DFT results

tetragonal GeO₂ (-1.6% uniaxial strain parallel to [100]) was studied in WC, where its electron band mass equals 0.21 m_0.

tetragonal Ba₂GdB₁₆C₂ (space group P4/mmm, tetragonal) was studied in PBE+U, where its lattice parameter along the a axis equals 4.220 Å and its c-axis lattice parameter equals 12.20 Å.

orthorhombic HfZr₃O₈ (space group Immm, orthorhombic) was studied in PBE, where its volume equals 13.0 A^3/atom.

rhombohedral SrPbTiSnO₆ (space group R3m, rhombohedral) (+1.5% uniaxial strain parallel to [0001]) was studied in PBE, where its volume equals 13.3 A^3/atom.

Within Stillinger-Weber (force field), Cd4SeTe3 (space group Pmm2) is found to have a relative energy E_rel (reference: Cm structure) of -3.54 meV/atom.

Within LDA, Sr2CuO4 (space group I4/mmm) (+3% uniaxial strain along [001]) is found to have a mean ε_trans of -0.685 %.

Within PBE, monoclinic CoAsP (space group P2₁, monoclinic) (-1.2% equibiaxial strain in (001)) is found to have an elastic strain energy of 4.619 meV/atom.

Within r2SCAN, orthorhombic AlWNb (space group Imm2, orthorhombic) (at 16 GPa) is found to have a theoretical electronic band gap of 0.00 eV.